Crystal; Symmetry; Case; Method; Density of electronic states g(E) within roughly 0.2 eV on either side of the Fermi level [states/eV per atom]
tetragonal Hf3P(110) surface; I-4; 15.0 Å thin film; optB88-vdW; 0.803
orthorhombic In2GaTe2Se(100) surface; Imm2; 8.4 Å thin film; MS-PBEl; 0.416